Simulation summary

interstitial H in amorphous In-Mg-Zn oxide (In:Mg:Zn = 3:1:2) was studied in HSE06 (remark: a learned potential made the glass; probably too shallow; leaves out levels buried in the valence band), where its standard deviation over sites of the filled Kohn-Sham level of H (charge -1) equals 0.13 eV.